Within GFN1-xTB (tight binding), NaAg<sub>4</sub>Cl<sub>5</sub> [#139] (+0.75% [001] uniaxial strain) is found to have a calculated min. direct gap of 2.784 eV.